{"formula": "tetragonal Cu3IrTi4", "sg": "P4mm", "xc": "PBEsol+DMFT", "largest long-lived d-shell local moment in the paramagnetic state [Bohr magnetons]": 0.140, "largest equal-time local magnetic moment of any d shell [Bohr magnetons]": 1.674, "QP mass enhancement": 1.135}
{"formula": "VAl", "sg": "Cmcm", "xc": "PBEsol+DMFT", "largest long-lived d-shell local moment in the paramagnetic state [Bohr magnetons]": 0.332, "largest equal-time local magnetic moment of any d shell [Bohr magnetons]": 1.965, "QP mass enhancement": 1.385}
{"formula": "orthorhombic Al3RhCu2", "sg": "Cmmm", "xc": "PBEsol+DMFT", "largest long-lived d-shell local moment in the paramagnetic state [Bohr magnetons]": 0.000, "largest equal-time local magnetic moment of any d shell [Bohr magnetons]": 1.078, "QP mass enhancement": 1.025}
{"formula": "tetragonal GaRhIrTi", "sg": "I-4m2", "xc": "PBEsol+DMFT", "largest long-lived d-shell local moment in the paramagnetic state [Bohr magnetons]": 0.048, "largest equal-time local magnetic moment of any d shell [Bohr magnetons]": 1.510, "QP mass enhancement": 1.084}
{"formula": "tetragonal FeS", "sg": "P4/nmm", "case": "+1% uniaxial strain along [100]", "xc": "PBEsol+DMFT", "largest long-lived d-shell local moment in the paramagnetic state [Bohr magnetons]": 0.261, "largest equal-time local magnetic moment of any d shell [Bohr magnetons]": 1.806, "QP mass enhancement": 1.442}
{"formula": "tetragonal Al2PtNi", "sg": "P4/mmm", "case": "-1.6% uniaxial strain along [001]", "xc": "PBEsol+DMFT", "largest long-lived d-shell local moment in the paramagnetic state [Bohr magnetons]": 0.071, "largest equal-time local magnetic moment of any d shell [Bohr magnetons]": 0.946, "QP mass enhancement": 1.127}
{"formula": "orthorhombic MoSnS4", "sg": "Amm2", "xc": "PBEsol+DMFT", "largest long-lived d-shell local moment in the paramagnetic state [Bohr magnetons]": 0.238, "largest equal-time local magnetic moment of any d shell [Bohr magnetons]": 1.777, "QP mass enhancement": 1.185}
{"formula": "monoclinic Nb5Ta", "sg": "C2/m", "xc": "PBEsol+DMFT", "largest long-lived d-shell local moment in the paramagnetic state [Bohr magnetons]": 0.154, "largest equal-time local magnetic moment of any d shell [Bohr magnetons]": 1.742, "QP mass enhancement": 1.099}
{"formula": "W2TiB2", "sg": "P4/mbm", "xc": "PBEsol+DMFT", "largest long-lived d-shell local moment in the paramagnetic state [Bohr magnetons]": 0.054, "largest equal-time local magnetic moment of any d shell [Bohr magnetons]": 1.552, "QP mass enhancement": 1.045}
{"formula": "Ti2Ni2InBi", "sg": "I-42d", "xc": "PBEsol+DMFT", "largest long-lived d-shell local moment in the paramagnetic state [Bohr magnetons]": 0.019, "largest equal-time local magnetic moment of any d shell [Bohr magnetons]": 1.647}
{"formula": "rhombohedral Mo3N", "sg": "R-3c", "case": "on the lattice of Ti3N", "xc": "PBEsol+DMFT", "largest long-lived d-shell local moment in the paramagnetic state [Bohr magnetons]": 0.094, "largest equal-time local magnetic moment of any d shell [Bohr magnetons]": 1.783, "QP mass enhancement": 1.148}
{"formula": "D022 Ni3V", "sg": "I4/mmm", "xc": "PBEsol+DMFT", "largest long-lived d-shell local moment in the paramagnetic state [Bohr magnetons]": 0.256, "largest equal-time local magnetic moment of any d shell [Bohr magnetons]": 1.909, "QP mass enhancement": 1.414}